First-principles data

## KSrBi (space group P63/mmc), (10-10) surface, 10.2 Å film
MACE-MPA-0 (machine-learned potential) results
surface energy γ: 0.6 J m⁻²

## tetragonal AgBiF₄ (space group No. 109), (1 1 0)-oriented surface, slab thickness = 10.8 Å
BLYP results
remark: doubtful: it includes the strain energy of another functional's geometry
surface energy γ: 0.2 J m⁻²

## Y2RhSn (space group P21/m), (100) surface, 11.6 Å film
MACE-MPA-0 (machine-learned potential) results
surface energy γ: 0.9 J m⁻²

## rhombohedral NaHgF₃ (space group No. 161), (11-20)-oriented surface, slab thickness = 8.8 Å
r²SCAN+D3(BJ)-ATM results
surface energy γ: 0.4 J m⁻²

## hexagonal NbIrIn (space group No. 189), (10-10)-oriented surface, slab thickness = 13.3 Å
hybrid DFT (HSE06) results
remark: doubtful: it includes the strain energy of another functional's geometry
surface energy γ: 2.2 J m⁻²

## monoclinic NbAs₂ (space group No. 12), (1 0 0)-oriented surface, slab thickness = 4.1 Å
DFT (PBEsol) results
surface energy γ: 1.3 J m⁻²

## KPdH (space group Cmcm), (100) surface, 13.6 Å film
HISS+SOC results
remark: doubtful: it includes the strain energy of another functional's geometry
surface energy γ: 0.3 J m⁻²

## Li4UO5 (space group I4/m), (110) surface, 9.5 Å film
PBEsol+SOC results
surface energy γ: 0.5 J m⁻²

## MoRuGe (space group P-6m2), (11-20) surface, 8.4 Å film
HSEsol+SOC results
remark: doubtful: it includes the strain energy of another functional's geometry
surface energy γ: 2.7 J m⁻²

## hexagonal Ti₄GaAlN₂ (space group No. 187), (11-20)-oriented surface, slab thickness = 5.9 Å
hybrid DFT (HSE06) results
remark: doubtful: it includes the strain energy of another functional's geometry
surface energy γ: 2.3 J m⁻²

## tetragonal Sc₄Pd₅Ag (space group No. 123), (1 1 0)-oriented surface, slab thickness = 4.7 Å
DFT (r2SCAN) results
surface energy γ: 1.2 J m⁻²

## CuCoS2 (space group R-3m), (11-20) surface, 8.3 Å film
hybrid DFT (HSE06) results
remark: doubtful: it includes the strain energy of another functional's geometry
surface energy γ: 0.9 J m⁻²

## MnP-type ZrTe, (1 1 0)-oriented surface, slab thickness = 5.0 Å
PET-MAD-S 1.6 (machine-learned potential) results
surface energy γ: 1.0 J m⁻²

## orthorhombic TiGe (space group No. 63), (0 0 1)-oriented surface, slab thickness = 12.8 Å
r²SCAN+SOC results
remark: doubtful: it includes the strain energy of another functional's geometry
surface energy γ: 1.5 J m⁻²

## KNaZnO2 (space group C2/c), (001) surface, 6.7 Å film
DFT (r2SCAN) results
surface energy γ: 0.6 J m⁻²

## monoclinic Y₂Pt₆Al (space group No. 12), (0 0 1)-oriented surface, slab thickness = 12.0 Å
PET-MAD-S 1.6 (machine-learned potential) results
surface energy γ: 1.0 J m⁻²

## La4Sn2O (space group I4/mmm), (100) surface, 7.2 Å film
r²SCAN+D3(BJ)-ATM results
surface energy γ: 1.0 J m⁻²

## orthorhombic Pd₈GaGe₂ (space group No. 71), (0 0 1)-oriented surface, slab thickness = 5.8 Å
MS1 results
remark: doubtful: it includes the strain energy of another functional's geometry
surface energy γ: 1.5 J m⁻²

## tetragonal TiNb₄Ge₃ (space group No. 140), (1 0 1)-oriented surface, slab thickness = 6.7 Å
hybrid DFT (HSE06) results
remark: doubtful: it includes the strain energy of another functional's geometry
surface energy γ: 2.1 J m⁻²

## orthorhombic NbPtSi (space group No. 62), (0 0 1)-oriented surface, slab thickness = 11.0 Å
DFT-LDA results
remark: doubtful: it includes the strain energy of another functional's geometry
surface energy γ: 2.7 J m⁻²

## Sr2SnO4 (space group Cmce), (110) surface, 7.8 Å film
MACE-MPA-0 (machine-learned potential) results
surface energy γ: 1.1 J m⁻²

## Nb2MoNi (space group P4/mmm), (110) surface, 4.5 Å film
DFT (PBEsol) results
surface energy γ: 2.4 J m⁻²

## orthorhombic CrAsTe (space group No. 29), (1 0 0)-oriented surface, slab thickness = 6.3 Å
DFT-LDA results
remark: doubtful: it includes the strain energy of another functional's geometry
surface energy γ: 0.8 J m⁻²

## NaSO2 (space group P2/c), (001) surface, 5.8 Å film
DFT (PBEsol) results
surface energy γ: 0.2 J m⁻²